First-principles data

DFT-PBEsol run on monolayer SnS in the SnS-type structure, εxx = εyy = +1%, geometry optimized from a polar structure (remark: not checked against measurements) finished: armchair component of the 2D stress (tension taken as positive) = 0.44 N/m, normal component of the 2D stress tensor along zigzag (tension-positive convention) = 0.63 N/m